Simulation summary

Crystal & Symmetry & System & Method & Remark & Emission width at 0 K (hole capture at charge -2) [eV] \\
\hline
monoclinic HfO2 & P21/c & Pb on Hf's site, net spin 1 μB at charge -1 and 0 μB at charge -2 & HISS & one charge is never the lowest (negative U); the host also self-traps holes; such values missed their lab check & 0.58 \\